{"formula": "cesium platinum carbide (Cs₃PtC₂)", "sg": "P3̄1m, No. 162", "xc": "DFT (PBEsol)", "formation energy per atom [eV per atom]": 0.01}
{"formula": "Pd-Hg-In compound Pd₂Hg₂In", "sg": "P4/mbm, No. 127", "xc": "PET-OMAD, Reuss's bound at 300 K (on a structure that the potential relaxed and DFT didn't)", "Reuss bulk modulus at 300 K from a machine-learning interatomic potential [GPa]": 109}
{"formula": "sodium tin oxide (Na₂Sn₂O₃)", "sg": "I2₁3, No. 199", "xc": "DFT (r2SCAN)", "electron band mass [m₀]": 0.46}
{"formula": "Rb2KGe3Cl9", "sg": "P3c1", "xc": "r²SCAN+rVV10", "net spin moment [μ_B/atom]": 0.00}